3-atom molybdenum cluster supported on monolayer PtSe₂ in the 1T phase, not reacted with the substrate
functional: DFT (PBEsol)
remark: the same calculation in r2SCAN+rVV10 missed its lab check; rests on an intact structure that is metastable against reacting with the surface; a lower structure may have been missed; the flat form isn't level
energy of the heaped or upright form less the flat-lying form: 0.54 eV

clean distorted cubic TaN(100) surface with an adsorbed Sn_4 cluster, not reacted with the substrate
functional: DFT (PBEsol)
remark: the same calculation in r2SCAN+rVV10 missed its lab check; a soft, vacancy-free slab, unlike the real crystal
energy of the heaped or upright form less the flat-lying form: 0.65 eV

a 4-atom Mg cluster on Cu(111), unreacted with the surface
functional: DFT (PBEsol)
remark: the same calculation in r2SCAN+rVV10 missed its lab check
energy of the heaped or upright form less the flat-lying form: 0.96 eV

Bi cluster with 5 atoms on Ta(110), not reacted with the substrate
functional: DFT (PBEsol)
remark: the same calculation in r2SCAN+rVV10 missed its lab check; a larger cell may hold a lower, longer shape
energy of the heaped or upright form less the flat-lying form: 4.99 eV

In_6 on clean monoclinic HfO₂(1̄11), not reacted with the substrate
functional: r²SCAN+rVV10
remark: this method missed its lab check; a larger cell may hold a lower, longer shape; the flat form isn't level
energy of the heaped or upright form less the flat-lying form: 0.24 eV

a 5-atom Ru cluster on bare α-Al2O3(0001), unreacted with the surface
functional: DFT (PBEsol)
remark: the same calculation in r2SCAN+rVV10 missed its lab check; the flat form isn't level
energy of the heaped or upright form less the flat-lying form: -0.37 eV

a 6-atom Cu cluster on Si(100)-(2×1), with one H on each dimer atom, unreacted with the surface
functional: r²SCAN+rVV10
remark: this method missed its lab check; rests on an intact structure that is metastable against reacting with the surface; the flat form isn't level
energy of the heaped or upright form less the flat-lying form: 0.08 eV

Sn_2 adsorbed on F-covered α-cristobalite SiO₂(101) (4.9 F/nm²), not reacted with the substrate
functional: rev-vdW-DF2
remark: the same calculation in r2SCAN+rVV10 missed its lab check; the flat form isn't level
energy of the heaped or upright form less the flat-lying form: 0.01 eV